Calculated properties

1.5×10²¹ cm⁻³ Sn-doped Si3Ge (P-4m2 host, Si-site dopant fraction 4.17%) (ordered alloy, periodic array of neutral dopants, site beside 2 Si and 2 Ge, at the undoped r2SCAN lattice, site symmetry mm2, no spin-orbit coupling) was studied in HSE06 on r2SCAN geometries (remark: this method missed its lab check; another form is close in energy, and other methods may prefer it), where its computed doping-induced change in the separation of the host-like conduction and valence band edges equals -0.073 eV.
Within TASK on r2SCAN geometries, GaAs (F-43m) with Cd replacing 1.56% of the Ga atoms (3.4×10²⁰ cm⁻³) (periodic dopants in charge state q = 0, undoped lattice parameters from r2SCAN, w/o SOC) (remark: the same calculation in HSE06 missed its lab check) is found to have a computed doping-induced change in the separation of the host-like conduction and valence band edges of -0.053 eV.
SnO2 (P42/mnm) with Nb on 3.12% of the Sn sites (8.6×10²⁰ cm⁻³) (periodic array of neutral dopants, at the undoped r2SCAN lattice, no spin-orbit coupling) was studied in r2SCAN meta-GGA (remark: the same calculation in HSE06 missed its lab check; its carriers are neither clearly free nor bound), where its computed doping-induced change in the separation of the host-like conduction and valence band edges equals 0.116 eV.
Within LAK on r2SCAN geometries, 4H-SiC (P63mc) with Te on 1.56% of the Si sites (7.6×10²⁰ cm⁻³) (periodic array of neutral dopants, site beside 4 C (hexagonal), at the undoped r2SCAN lattice, site symmetry 3m, no spin-orbit coupling) (remark: not checked against measurements; another form is close in energy, and other methods may prefer it; other states lie between the host-like edges) is found to have a computed doping-induced change in the separation of the host-like conduction and valence band edges of 0.006 eV.
Within TASK on r2SCAN geometries, InGaZnO4:Al (R3m, 11.1% substitution on the Zn site, [Al] = 1.4×10²¹ cm⁻³) (crystalline, Ga and Zn in distinct layers, ordered neutral dopants, lattice constants fixed at pristine r2SCAN values, SOC neglected) (remark: the same calculation in HSE06 missed its lab check) is found to have a computed doping-induced change in the separation of the host-like conduction and valence band edges of 0.072 eV.
F-43m InAs with [Bi_As] = 1.1×10²¹ cm⁻³ (6.25% of As sites) (periodically arranged neutral impurities, cell dimensions from r2SCAN+rVV10 for the undoped crystal, no spin-orbit interaction) was studied in TASK on r2SCAN geometries (remark: the same calculation in HSE06 missed its lab check), where its computed doping-induced change in the separation of the host-like conduction and valence band edges equals -0.094 eV.
heavily doped Si (Fd-3m) with N substituting for 0.781% of the host atoms (3.9×10²⁰ cm⁻³) (ordered doping, neutral 3m-symmetry centers, lattice parameters constrained to undoped r2SCAN values, excluding spin-orbit coupling) was studied in LAK on r2SCAN geometries (remark: not checked against measurements; another form is close in energy, and other methods may prefer it; other states lie between the host-like edges), where its computed doping-induced change in the separation of the host-like conduction and valence band edges equals -0.037 eV.
Within LAK on r2SCAN geometries, InGaZnO4:Al (R3m, 11.1% substitution on the In site, [Al] = 1.4×10²¹ cm⁻³) (crystalline, Ga and Zn in distinct layers, ordered neutral dopants, lattice constants fixed at pristine r2SCAN values, SOC neglected) (remark: the same calculation in HSE06 missed its lab check) is found to have a computed doping-induced change in the separation of the host-like conduction and valence band edges of 0.002 eV.
SiGe (F-43m) with Ga replacing 0.926% of the Si atoms (2.2×10²⁰ cm⁻³) (non-SOC calculation, ordered alloy host at its undoped r2SCAN lattice constants, periodic neutral impurity array) was studied in TASK on r2SCAN geometries (remark: the same calculation in HSE06 missed its lab check), where its computed doping-induced change in the separation of the host-like conduction and valence band edges equals -0.027 eV.
Within HSE06 on r2SCAN geometries, ZnO:Mo (P63mc, [Mo] = 2.6×10²¹ cm⁻³, 6.25% of Zn sites) (periodic dopants in charge state q = 0, undoped lattice parameters from r2SCAN, w/o SOC) (remark: this method missed its lab check; its carriers are neither clearly free nor bound) is found to have a computed doping-induced change in the separation of the host-like conduction and valence band edges of -0.180 eV.
F-43m SiGe with [In_Ge] = 1.5×10²¹ cm⁻³ (6.25% of Ge sites) (non-SOC calculation, ordered alloy host at its undoped r2SCAN lattice constants, periodic neutral impurity array) was studied in LAK on r2SCAN geometries (remark: the same calculation in HSE06 missed its lab check), where its computed doping-induced change in the separation of the host-like conduction and valence band edges equals -0.161 eV.
Within r2SCAN meta-GGA, Si (Fd-3m) with In on 1.56% of the Si sites (7.7×10²⁰ cm⁻³) (periodic array of neutral dopants, at the undoped r2SCAN lattice, no spin-orbit coupling) (remark: the same calculation in HSE06 missed its lab check) is found to have a computed doping-induced change in the separation of the host-like conduction and valence band edges of -0.146 eV.